DFT results

| compound | space group | functional | result |
|---|---|---|---|
| PdPt3S4 | #47 | HSEsol | theoretical direct gap Eg^dir 1.44 eV; theoretical band gap including spin-orbit coupling 1.18 eV; density 9.35 g/cm^3; formation energy with respect to competing phases 1 meV/atom |
| RbBi2F7 | P-3m1 | HSE | theoretical direct gap Eg^dir 6.66 eV |